First-principles data

Compound; System; Theory; Remark; Result
α-cristobalite SiO2(101) surface with 4.9 single silanol groups per nm²; "C atom (in C12H34N4Zr; bonded to 3 H and C; C-C 1.52 Å) of reacted Zr(NEtMe)4 (turned into C12H34N4Zr (with H2 from the slab, on O)), coverage 0.61 per nm²"; PBEsol ΔSCF on r²SCAN+rVV10 geometries; "its lab check passed, but had no case like this; other products may be lower"; C 1s XPS binding energy referred to the vacuum level of the surface before adsorption and calibrated to a single measured peak 290.59 eV
clean Ru(0001) surface; "C atom (bonded to O and 2 C, and to Ru of the surface; one of 2 alike) of intact adsorbed acetylacetone (enol), coverage 0.99 per nm²"; PBEsol ΔSCF on r²SCAN+rVV10 geometries; its lab check passed, but had no case like this; C 1s core-level binding energy relative to EF (calibrated against one experimental peak) 286.11 eV
Mo(110), with half a layer of O in threefold hollows (2×1); "C atom (in C2H6Al; bonded to 3 H and Al; one of 2 alike) of reacted AlMe3 (split into C2H6Al (on O) and CH3 (on Mo)), coverage 0.89 per nm²"; r²SCAN ΔSCF on r²SCAN+rVV10 geometries; "its lab check passed, but had no case like this; other products may be lower"; C 1s core-level binding energy relative to EF (calibrated against one experimental peak) 283.25 eV